According to DFT-PBEsol, Co2Ni2GeSi3 (Pm) has a cell parameter a of 5.226 Å, a b-axis length of 3.160 Å, a length of lattice vector c of 5.776 Å, a density of 6.826 g/cm^3, an average nearest-neighbor distance ⟨d_NN⟩ of 2.269 Å and a β (conventional cell) of 90.07 °.
According to DFT-PBEsol, ordered Ge0.4Si0.6 (No. 8) (-1% biaxial strain in the (010) plane) has a cell parameter a of 12.85 Å, a b-axis length of 3.936 Å, a length of lattice vector c of 9.487 Å, a density of 3.655 g/cm^3, an average nearest-neighbor distance ⟨d_NN⟩ of 2.360 Å and a minimum distance from Si to its nearest neighbors of 2.332 Å.
At the PBE+D3(BJ) level, ordered TiSe1.5Te0.5 (No. 156) (-0.5% biaxial strain in the (0001) plane) shows a cell parameter a of 3.475 Å, a length of lattice vector c of 12.72 Å, a density of 5.747 g/cm^3, an average nearest-neighbor distance ⟨d_NN⟩ of 2.589 Å, a minimum distance from Ti to its nearest neighbors of 2.516 Å and a maximum first-shell bond length around titanium of 2.797 Å.
At the DFT-PBE level, ordered W0.375Mo0.625N (No. 8) shows a cell parameter a of 9.948 Å, a b-axis length of 5.747 Å, a length of lattice vector c of 5.707 Å, a density of 11.64 g/cm^3, an average nearest-neighbor distance ⟨d_NN⟩ of 2.165 Å and a β (conventional cell) of 90.08 °.
According to DFT-PBE, CaLu2Co3Ga8 (No. 71) has a cell parameter a of 4.099 Å, a b-axis length of 9.678 Å and a length of lattice vector c of 12.12 Å.
According to PBE+U, Ca3MgCrO6 (C2/c) has a cell parameter a of 8.828 Å, a b-axis length of 9.225 Å, a length of lattice vector c of 6.476 Å and a β (conventional cell) of 93.30 °.
According to DFT-PBEsol, B2CS (No. 160) (-1.2% biaxial strain in the (11-20) plane) has a cell parameter a of 2.867 Å, a length of lattice vector c of 14.63 Å, a density of 3.117 g/cm^3, an average nearest-neighbor distance ⟨d_NN⟩ of 1.673 Å, a minimum distance from C to its nearest neighbors of 1.567 Å and a maximum first-shell bond length around carbon of 1.699 Å.
According to DFT-PBEsol, Fe5Ni (Cmmm) (+1% uniaxial strain along [100]) has a cell parameter a of 2.841 Å, a b-axis length of 3.904 Å, a length of lattice vector c of 11.74 Å, a density of 8.620 g/cm^3, an average nearest-neighbor distance ⟨d_NN⟩ of 2.410 Å and a minimum distance from Ni to its nearest neighbors of 2.407 Å.
At the DFT-PBEsol level, Ga5P2AsSb2 (No. 8) shows a cell parameter a of 13.46 Å, a b-axis length of 4.070 Å, a length of lattice vector c of 9.943 Å, a density of 5.109 g/cm^3, an average nearest-neighbor distance ⟨d_NN⟩ of 2.431 Å and a β (conventional cell) of 119.5 °.
According to DFT-PBEsol, Cu2NiSnS4 (No. 82) has a cell parameter a of 5.254 Å, a length of lattice vector c of 10.66 Å, a density of 4.883 g/cm^3, an average nearest-neighbor distance ⟨d_NN⟩ of 2.237 Å, a minimum distance from Cu to its nearest neighbors of 2.257 Å and a maximum first-shell bond length around copper of 2.263 Å.
According to rev-vdW-DF2, CdSnS2 (No. 187) has a cell parameter a of 4.109 Å, a length of lattice vector c of 16.92 Å, a density of 3.965 g/cm^3 and an average nearest-neighbor distance ⟨d_NN⟩ of 2.566 Å.
At the DFT-PBEsol level, ordered Sn0.2Si0.8C (No. 160) (+1.5% biaxial strain in the (0001) plane) shows a cell parameter a of 3.221 Å, a length of lattice vector c of 39.07 Å, a density of 4.131 g/cm^3, an average nearest-neighbor distance ⟨d_NN⟩ of 1.908 Å, a minimum distance from Si to its nearest neighbors of 1.855 Å and a maximum first-shell bond length around silicon of 1.958 Å.